When Zn₄MgTe₅ (space group I4̄, No. 82) is calculated with r2SCAN+rVV10, the binding energy of a hydrogen-like donor is 20.5 meV, the orbital radius of a hydrogen-like donor is 36.5 Å and the static permittivity that screens a point charge is 9.6.